Simulation summary

| Formula | Symmetry | System | Functional | Calculated minimum direct energy gap [eV] |
|---|---|---|---|---|
| Ga3SeS2 | C2/m | sheet, 2 layers | vdW-DF-cx | 1.898 |